Calculated properties

We ran MACE-MPA-0 (machine-learned potential) on Ba2Ir2S3O (Pm) and found that its formation enthalpy is -1.14 eV atom⁻¹.
We ran DFT-r2SCAN on Ti6CuTe2 (P-62m) and found that its formation enthalpy is -0.42 eV atom⁻¹.
We ran r2SCAN+rVV10 on Ca3Zn4 (Immm) and found that its formation enthalpy is -0.24 eV atom⁻¹.
When H3CdSI3 (P1) is calculated with r2SCAN+D3(BJ), the formation enthalpy is -0.48 eV atom⁻¹.
We ran DFT-HSE06 on Ba2SnTe3 (P-3m1) and found that its formation enthalpy is -1.41 eV atom⁻¹.
We ran optB86b-vdW on Cr3Rh5 (Amm2) (remark: doubtful: it includes the strain energy of another functional's geometry) and found that its formation enthalpy is -0.03 eV atom⁻¹.
We ran PET-OMat-S (machine-learned potential) on Pb2Sn4Zn2SeS7 (P1) and found that its formation enthalpy is -0.52 eV atom⁻¹.
When Ag3Te2 (P-42_1m) is calculated with DFT (LDA) (remark: doubtful: it includes the strain energy of another functional's geometry), the formation enthalpy is 0.01 eV atom⁻¹.
We ran DFT-PBEsol on VMoNi12InGa (I4mm) and found that its formation enthalpy is -0.21 eV atom⁻¹.
We ran rev-vdW-DF2 on CuAgCl8 (C2) and found that its formation enthalpy is -0.35 eV atom⁻¹.
When SrCaMg8Ge6 (I4/mmm) is calculated with TPSS (remark: doubtful: it includes the strain energy of another functional's geometry), the formation enthalpy is -0.40 eV atom⁻¹.
We ran PET-OMat-S (machine-learned potential) on Sc8Mg3ZnGa4 (Pm-3m) and found that its formation enthalpy is -0.39 eV atom⁻¹.